Formula	Space group	Case	Functional	Result
cubic Hf3MoCN3	Pm-3m	-	MACE-MPA-0 (machine-learned potential)	lowest Γ-point phonon frequency excluding acoustic modes (imaginary reported as negative) 59.00 cm-1
Cd2SiS4	I-42m	+2% uniaxial strain along [100]	r²SCAN	lowest Γ-point phonon frequency excluding acoustic modes (imaginary reported as negative) 62.34 cm-1; ε∞ (isotropic average) 4.848; long-wavelength refractive index n∞ averaged over polarisation directions 2.202
orthorhombic HfTiSi	Ima2	-	PBEsol	lowest Γ-point phonon frequency excluding acoustic modes (imaginary reported as negative) 119.0 cm-1
monoclinic Ag2Ga2S3Te	C2	(001) biaxial strain, ε = -1.5%	PBEsol	lowest Γ-point phonon frequency excluding acoustic modes (imaginary reported as negative) 12.98 cm-1